| Compound | Case | Method | d(H–N) for the bond formed by the reaction [Å] | MBO(H–N) for the bond formed during the reaction |
|---|---|---|---|---|
| reactant complex of the gas-phase protolysis Ta((CH3)3CN)(N(CH3)2)3 + (CH3)3CNH2 → Ta((CH3)3CNH)((CH3)3CN)(N(CH3)2)2 + HN(CH3)2 | in the singlet electronic state | ωB97X-D3(BJ) | 2.71 | 0.00 |